First-principles data

Q: What does rev-vdW-DF2 give for a single B_Ir defect on a site 2.2 Å under the stepped (211) surface of Ir (B shifts off the site during geometry optimization) (remark: this method missed its lab check on pure metals; metastable, as the impurity lies over 1 eV lower away from the site)?
A: The E$_{subst}$ for B replacing Ir, with μ(B) = E(BH$_3$, gas) − (3/2)E(H$_2$, gas) and μ(Ir) = E(solid Ir) per atom is -0.07 eV and the ΔE$_{seg}$ (this site minus the equivalent site at 4.6 Å depth) is -0.71 eV.

Task: estimate the optB88-vdW//rev-vdW-DF2 result for the (110) facet of CsCl-type RuSi, Ru/Si-terminated, with adsorbed CH$_3$ (A = 0.97 nm²) (remark: not checked against measurements).
Answer: mean adsorption energy per adsorbate at 1.0 per nm² (negative values mean binding) -1.80 eV, mean adsorption energy per adsorbate at 4.1 per nm² (negative values mean binding) -1.84 eV, mean adsorption energy per adsorbate at 6.2 per nm² (negative values mean binding) -1.79 eV, mean adsorption energy per adsorbate at 7.2 per nm² (negative values mean binding) -1.81 eV, mean adsorption energy per adsorbate at 8.2 per nm² (negative values mean binding) -1.77 eV and mean adsorption energy per adsorbate at 9.3 per nm² (negative values mean binding) -1.67 eV

Q: What does RPBE//rev-vdW-DF2 give for PF$_2$ on Mo(110) (remark: the same calculation in rev-vdW-DF2 missed its lab check)?
A: The formation energy relative to HF(g), PH$_3$(g) and H$_2$(g) is -1.94 eV.

Task: estimate the ωB97M-V/SMD//B3LYP-D4 result for the first intermediate in the aqueous cleavage of the Si-O bond of Si(OH)F2-OSiH3 (a cluster model of SiO2) by HF2⁻ (4 further explicit waters, etchant at 1 mol/L, associative path; at this point: adduct).
Answer: Si–O(leaving group) Wiberg bond index 0.64, IAO net charge q(Si) of the central atom 1.99 e and IAO charge q(O) of the leaving atom -1.01 e

Task: estimate the HSE06 on r²SCAN+rVV10 geometries result for Y_Hf–V_O at the head-to-tail 90° (011) DW in o-HfO$_2$ (Pca21) (a twin that exchanges b and c, by the operation (a,c,b), charge +1, defect at (0, 0, 0) and (0.25, -0.25, -0.25) of the non-polar parent's cell, 3-fold O site, one defect per 74 Å² of wall, wall moving with oxygen staying in its cation tetrahedron) (remark: not checked against measurements).
Answer: clean-wall barrier for an equal wall area 0.060 eV

Q: What does scalar-relativistic r²SCAN give for a single gas-phase pair of neutral Kr and Rh atoms (lowest electronic state found, unrestricted calculation)?
A: The twice the total spin projection (2S_z) at 2.4 Å is 1, the twice the total spin projection (2S_z) at 2.6 Å is 3, the twice the total spin projection (2S_z) at 2.8 Å is 3 and the twice the total spin projection (2S_z) at 3 Å is 3.

Task: estimate the r²SCAN result for an In atom (neighbours O at 2.11, 2.12, 2.15, 2.20 and 2.58 Å; nearest metal Ga at 2.93 Å; 2.09 Å from the defect) at an O vacancy holding one H (charge 0; as H on metal; the missing O was bonded to 1 In and 2 Ga; nearest metals Ga at 1.9 Å, In at 2.1 Å, Ga at 2.1 Å, Ga at 3.1 Å and Ga at 3.6 Å) in amorphous indium gallium oxide with an atomic In:Ga ratio of 1:5 (remark: not checked against measurements; a learned potential made the glass; this method's Ga and In couplings were 30 to 70% too small in two measured radicals; the isotropic part lacks core polarization; this form is never the stable one in HSE06).
Answer: a$_{iso}$(¹¹⁵In) 1642 MHz, principal hyperfine parameter A$_{ii}$ of ¹¹⁵In (smallest in magnitude) 1590 MHz, principal value of A(¹¹⁵In) with the second-largest magnitude 1597 MHz and largest-magnitude eigenvalue of the In-115 hyperfine matrix 1737 MHz

Q: What does r²SCAN+rVV10 give for the reaction O-[C3H9Si]* + Hf(NMe2)4 → O-Hf(NMe2)3* + [C3H9Si]NMe2 (Hf(NMe2)4 = tetrakis(dimethylamido)hafnium) at a full inhibitor layer of (dimethylamino)trimethylsilane (bound by SiMe3(NMe2) + H* → SiC3H9* + C2H7N; 3.4 per nm²) on a-InGaZnO$_4$ slab with 6.9 surface OH per nm² (supercell area of 1.16 nm²) (remark: not checked against measurements; from a constrained structure, not a true saddle; one patch of a glass that a learned potential made; the slab has a lower form)?
A: The TS energy relative to separated reactants is 2.03 eV and the E$_a$ from the adsorbed state is 2.64 eV.

Task: estimate the ωB97M-V//ωB97X-D3(BJ) result for the gas-phase dissociation GaH2(OSiMe3) → GaH(OSiMe3) + H (remark: not checked against measurements).
Answer: bond dissociation energy at 0 K 3.33 eV

Task: estimate the rev-vdW-DF2//r²SCAN+rVV10 result for the etch reaction 1/2 In2O3(s) + 3 Htfac(g) → In(tfac)3(g) + 1.5 H2O(g) (tfac = trifluoroacetylacetonate) of bulk In2O3 (space group Ia-3) (remark: only r2SCAN+rVV10 has a lab check's verdict).
Answer: net reaction energy per atom removed 0.04 eV

Task: estimate the r²SCAN+rVV10 result for Zn-substituted wurtzite BeO (8.33% cation-site substitution) (0 GPa, Be$_{44}$Zn$_4$O$_{48}$ quasirandom supercell, single configuration) (remark: not checked against measurements).
Answer: static k value perpendicular to the c-axis at fixed strain 7.05, static dielectric constant along c at fixed strain 7.86, ε$_{xx}$^∞ (x ⊥ c) 3.05 and extraordinary component of the high-frequency dielectric tensor, E ∥ c 3.10

Q: What does rev-vdW-DF2 give for CO$_2$ on the Al-terminated (100) surface of RuAl?
A: The change in zero-point vibrational energy (ZPVE) upon adsorption is 0.01 eV, the Bader net charge Q$_{ads}$ is -1.68 e, the ΔWF on adsorption, 1.07 nm² per adsorbate is 0.60 eV and the harmonic ν$_{max}$ of the adsorbate is 1299 cm-1.

Task: estimate the optB88-vdW//rev-vdW-DF2 result for CH$_3$NCCH$_2$_ad → CH$_2$CNCH$_2$_ad + H_ad on IrSi (011) (Si-terminated, axes b < a < c) (remark: not checked against measurements).
Answer: reaction energy E$_{rxn}$, non-interacting separate adsorbates 0.84 eV

Task: estimate the r²SCAN result for Ca-doped monoclinic HfO$_2$ (P21/c) with Ca on 3.12% of cation sites and charge-compensating vacancies on 1.56% of O sites (film constrained in plane to the (001) net of the polar phase, biaxially strained by +3%, own lowest-energy orientation, alloy modeled by one Hf$_{31}$CaO$_{63}$ SQS) (remark: not checked against measurements).
Answer: shortest cell edge in the pseudocubic setting 5.100 Å, second-longest pseudocubic lattice parameter 5.185 Å and longest pseudocubic lattice constant 5.409 Å

Task: estimate the PBEsol on r²SCAN+rVV10 geometries result for a freestanding (111)-oriented ZrO$_2$ thin film 5 cation layers thick, cut from the ferroelectric orthorhombic Pca2_1 phase (bulk P along [001], H$_2$O surface density of 1 per 46 Å² on each of the two faces) (remark: the same calculation in r2SCAN+rVV10 missed its lab check; includes the effect of the field from its faces' net charge; it may have no barrier to the lower form; only metastable).
Answer: E$_{ads}$ per H$_2$O on the clean slab (negative if exothermic) -1.525 eV

Q: What does RPBE//rev-vdW-DF2 give for Al(acac)(CH$_3$) adspecies on the (111) surface of Al/Sc-terminated Al$_3$Sc (acac: acetylacetonate) (remark: the same calculation in rev-vdW-DF2 missed its lab check; some starts fell apart, so it may be short-lived)?
A: The formation energy w.r.t. Al(s) + CH$_4$(g) + H$_2$O(g) + H$_2$(g) is 5.47 eV.